DFT results

Compound & Symmetry & Method & Remark & ΔH_mix relative to Sn2Pb3SeTe4 (I4/mmm) and Sn2Cd3SeTe4 (I4/mmm) [meV atom⁻¹] \\
\hline
Sn2CdPb2SeTe4 & Amm2 & mBEEF & doubtful: it includes the strain energy of another functional's geometry & 1.235 \\
Sn4Cd5PbSe2Te8 & #38 & r2SCAN & doubtful: the cell and its end members may not have kept one structure & 7.323 \\
Sn2Cd2PbSeTe4 & #65 & vdW-DF & doubtful: it includes the strain energy of another functional's geometry & 8.928 \\